Si₃N₄-capped bcc Mo(110), thin cap generated by melt-quench, layer atom density 50 per nm², sample mean (N = 2), simulation cell area 112 Å²; r2SCAN (remark: not checked against measurements; a learned potential made the layer); k∥-conserving fraction of electron reflection: 0.31; interband share of electron reflection: 0.43
fcc Al(111) under a thin melt-quenched Al2O3 layer, layer of 50 atoms per nm², mean of 2 samples, 111 Å² surface cell; r2SCAN (remark: not checked against measurements; a learned potential made the layer); k∥-conserving fraction of electron reflection: 0.21; interband share of electron reflection: 0.12
atomic nitrogen adsorbed on L12-structured Al₃Zr(111) at one atom per cell, A = 116 Å² per surface cell; r2SCAN (remark: not checked against measurements; a wider cell would probably scatter more); k∥-conserving fraction of electron reflection: 0.68; interband share of electron reflection: 0.23
CsCl-type ScAl(110) roughened by a half-monolayer strip of its own atoms between two straight steps, step-step distance approx. 14.3 Å, in-plane cell area 96 Å²; r2SCAN (remark: not checked against measurements; the bare face reconstructs in a wider cell); k∥-conserving fraction of electron reflection: 0.52; interband share of electron reflection: 0.10
hcp Ru(0001) with one adsorbed O atom per cell, 101 Å² surface cell; r2SCAN (remark: not checked against measurements); k∥-conserving fraction of electron reflection: 0.65; interband share of electron reflection: 0.30
fcc Rh(111) under a graphene monolayer, A = 100 Å² per surface cell; r2SCAN (remark: not checked against measurements); k∥-conserving fraction of electron reflection: 0.99; interband share of electron reflection: 0.27
hcp Ru(112̄0) surface covered by a thin Al₂O₃ layer quenched from the melt, layer atom density 50 per nm², sample mean (N = 2), simulation cell area 80 Å²; r2SCAN (remark: not checked against measurements; a learned potential made the layer); k∥-conserving fraction of electron reflection: 0.56; interband share of electron reflection: 0.53
thin melt-quenched Ru film on fcc Cu(110), layer atom density 30 per nm², sample mean (N = 2), simulation cell area 108 Å²; r2SCAN (remark: not checked against measurements; a learned potential made the layer; so thin a layer can crystallize, which makes the result depend on the cell); k∥-conserving fraction of electron reflection: 0.33; interband share of electron reflection: 0.00
Al-terminated θ-CuAl2(110) with 8.0 N atoms per nm², deposited at random and annealed, mean of 2 samples, cut with its top layer 1.35 Å above the next (Al) layer, termination variant 1, 163 Å² surface cell; r2SCAN (remark: not checked against measurements); k∥-conserving fraction of electron reflection: 0.29; interband share of electron reflection: 0.48
Si-terminated fluorite NiSi2(111) under a thin melt-quenched Si3N4 layer, 51 added atoms per nm², averaged over 2 structures, slab cut so its surface layer lies 0.78 Å above the subsurface (Ni) layer, lateral cell area 151 Å²; r2SCAN (remark: not checked against measurements; a learned potential made the layer); k∥-conserving fraction of electron reflection: 0.56; interband share of electron reflection: 0.39
F/RuSi(110), CsCl-type substrate, one adsorbed F atom per cell, A = 96 Å² per surface cell; r2SCAN (remark: not checked against measurements; a wider cell would probably scatter more); k∥-conserving fraction of electron reflection: 0.95; interband share of electron reflection: 0.16
L12 Al3Li(111) with 16.2 O atoms per nm², deposited at random and annealed, averaged over 2 independent structures, in-plane cell area 111 Å²; r2SCAN (remark: not checked against measurements); k∥-conserving fraction of electron reflection: 0.38; interband share of electron reflection: 0.48